crystal & case & method & remark & result \\
\hline
clean (100) facet of TiN & ordered monolayer of the alcohol C10H5F17O (R-OH → RO* + ½ H2, R = 1H,1H,2H,2H-perfluorodecyl), packing density 3.74 molecules/nm², 2 per supercell & BEEF-vdW on rev-vdW-DF2 geometries & this kind of calculation missed its lab check; such changes were mostly too negative & WF shift vs. uncoated substrate 2.07 eV \\
bare Ru(0001) & band of the scissor of CH2 bonded to C and three Ru (one mode per cell) at the reacting site before the step Et* → CH2=CH2* + H* (earlier: Et is adsorbed alone), 1.0 nm² cell & rev-vdW-DF2 & not checked against measurements & out-of-plane IR intensity per cell 0.0 km/mol \\
surface reaction CH3CH2CH3* → CH3CH2CH2* + H* on aluminum-terminated D023-ZrAl3(110) & - & RPBE//rev-vdW-DF2 & - & transition-state level on the energy profile, with the gas-phase reactant as zero 1.66 eV \\
uncovered (111) face of copper & F atom (bonded to P; one of 3 alike) of intact adsorbed PF3, surface coverage 1.14 nm⁻² & PBEsol ΔSCF on r2SCAN+rVV10 geometries & not checked against measurements & F 1s binding energy shift relative to F bonded to P in gas-phase PF3 (work function of the adsorbate-free surface added) -2.14 eV \\